DFT results

Within transition-state theory on r2SCAN+rVV10 (no better than guessing on published processes), the initial uptake of HfCl4 after the inhibitor butyltrihydroxysilane (100 Pa; a layer with a one-molecule gap in each cell wherever it stays) on W(110) (bare) against a-Si<sub>3</sub>N<sub>4</sub> terminated by NH<sub>2</sub> at 4.3 per nm² and NH at 4.3 per nm² (p<sub>precursor</sub> = 10 Pa) (remark: this method missed its lab check on sticking probabilities; first steps on ideal surfaces, not a film's selectivity; one patch of a glass that a learned potential made; the slab has a lower form; this approach missed its lab check on selectivity; uptake on Si3N4 may be too high; uptake on W(110) is rough) is found to have a log10 of the uptake selectivity for W(110) over Si<sub>3</sub>N<sub>4</sub> (ratio of rates) at 150 °C of -7.1, a log10 of the uptake selectivity for W(110) over Si<sub>3</sub>N<sub>4</sub> (ratio of rates) at 250 °C of -6.8 and a log10 of the uptake selectivity for W(110) over Si<sub>3</sub>N<sub>4</sub> (ratio of rates) at 350 °C of -6.5.